Simulation summary

Q: What does HSE give for N_O point defect close to the interface of amorphous Al2O3 on amorphous In3GaZn2O8 (5.3 Å into the amorphous Al2O3 from interface 1, at a site bonded to 4 Al) (remark: one site in one model; shallow levels aren't counted)?
A: The stable charge with the Fermi level at the VBM of amorphous In3GaZn2O8 is 1 e and the stable charge with the Fermi level at the CBM of amorphous In3GaZn2O8 is -1 e.